bare W(110), isopropoxodimethylaluminium adsorbed on a full inhibitor layer of butanethiol (bound by BuSH → C4H9* + S* + ½ H2; 2.7 per nm²), 1.48 nm² cell by r2SCAN+rVV10 (remark: not checked against measurements) => molecular adsorption energy (negative if bound) -0.75 eV
OH-terminated amorphous SiO2 (4.1 OH nm⁻²), Mo(C6H6)2 adsorbed, surface cell area 1.45 nm² by rev-vdW-DF2//r2SCAN+rVV10 (remark: not checked against measurements; a structure isn't fully relaxed; one patch of a glass that a learned potential made; the slab has a lower form) => molecular adsorption energy (negative if bound) -0.94 eV
OH-terminated amorphous Al2O3 (7.2 OH nm⁻²), H2 adsorbed on a full inhibitor layer of pyrrole (bound by pyrrole + OH* → C4H4N* + H2O; 2.7 per nm²), surface cell area 1.11 nm² by optB88-vdW//r2SCAN+rVV10 (remark: r2SCAN+rVV10 missed its lab check on layers' densities and losses; one patch of a glass that a learned potential made; the slab has a lower form) => molecular adsorption energy (negative if bound) -0.13 eV
amorphous Si3N4 with 4.3 NH2 and 4.3 NH per nm², CF3COOH adsorbed, 1.16 nm² cell by optB88-vdW//r2SCAN+rVV10 (remark: not checked against measurements; one patch of a glass that a learned potential made; the slab has a lower form) => molecular adsorption energy (negative if bound) -0.99 eV
OH-terminated amorphous HfO2 (6.7 OH nm⁻²), 1,2-ethanedithiol adsorbed, surface cell area 1.19 nm² by ωB97M-V//r2SCAN+rVV10 (remark: not checked against measurements; one patch of a glass that a learned potential made) => molecular adsorption energy (negative if bound) -1.21 eV
TiN(100) (clean surface), MoO2Cl2 adsorbed on a full inhibitor layer of ethanol (bound by EtOH → C2H5O* + ½ H2; 6.7 per nm²), less one molecule per cell,, surface cell area 1.78 nm² by rev-vdW-DF2//r2SCAN+rVV10 (remark: not checked against measurements) => molecular adsorption energy (negative if bound) -3.37 eV
OH-terminated amorphous TiO2 (4.1 OH nm⁻²), tetrakis(dimethylamido)molybdenum adsorbed, surface cell area 1.46 nm² by r2SCAN+rVV10 (remark: not checked against measurements; an electron probably moves on adsorption; one patch of a glass that a learned potential made) => molecular adsorption energy (negative if bound) -2.56 eV
Si(100)-(2×1), with one H on each dimer atom, methylsilane adsorbed, 1.18 nm² cell by optB88-vdW//r2SCAN+rVV10 (remark: not checked against measurements) => molecular adsorption energy (negative if bound) -0.33 eV